First-principles data

Compound & Space group & Case & Theory & Remark & CBM effective mass [m_e] \\
\hline
HgSe & No. 62 & 2D sheet, 1L nanosheet & r2SCAN+D3(BJ) & doubtful: it relaxed to a cell whose proportions differ from the given one's by over 8% & 0.34 \\
GaAlHgSe$_{2}$ & No. 12 & - & AK13 & doubtful & 0.51 \\
BaPb7Si4O16 & Pm & - & DFT (r2SCAN) & - & 0.73 \\
GeBiTe$_{3}$ & No. 162 & 2D sheet, 1L nanosheet & rVV10 & - & 0.11 \\
SnZnNa$_{2}$S$_{4}$ & No. 121 & - & TASK & - & 0.45 \\
CuLaMgAsP & No. 8 & - & DFT (r2SCAN) & doubtful & 0.51 \\
CdHgZn2Te3Se & Pm & - & PBEsol+D3(BJ) & - & 0.04 \\
Hg4SeS3 & Pm & - & HSE06+D3(BJ) & - & 0.49 \\
At$_{2}$Br & No. 5 & 2D sheet, 1L nanosheet & DFT-LDA & - & 2.13 \\
CdPb$_{2}$I$_{6}$ & No. 162 & - & PBEsol+D3(BJ) & doubtful & 0.61 \\
VNbLu$_{2}$O$_{8}$ & No. 119 & - & DFT (PBEsol) & - & 1.36 \\
TiSiO$_{4}$ & No. 186 & - & BEEF-vdW & - & 2.91 \\
Ba$_{3}$SiO$_{5}$ & No. 215 & - & DFT (r2SCAN) & - & 0.43 \\
RhNaS$_{2}$ & No. 164 & - & DFT (r2SCAN) & - & 0.40 \\
AlNbO4 & P2/c & - & DFT (r2SCAN) & - & 1.45 \\
CdZnLi$_{8}$N$_{4}$ & No. 10 & - & DFT-LDA & - & 0.59 \\
BiScSb$_{2}$Se$_{6}$ & No. 8 & 2D sheet, 2-layer-thick film & HSE06+D3 & - & 0.20 \\
AuBa$_{2}$N & No. 166 & - & DFT (PBEsol) & - & 0.20 \\
NbMg$_{2}$N$_{3}$ & No. 15 & - & MS1 & - & 0.64 \\
HgCu$_{2}$SiS$_{4}$ & No. 121 & - & DFT (PBEsol) & - & 0.13 \\
HgCd$_{2}$ZnTe$_{4}$ & No. 111 & - & DFT (r2SCAN) & - & 0.06 \\
BaTlAs & P3m1 & - & DFT (PBEsol) & - & 0.30 \\
SnWMoS6 & Cm & - & r2SCAN+D3(BJ) & doubtful & 1.04 \\
InGaB2As4 & P1 & - & r2SCAN+rVV10 & - & 0.21 \\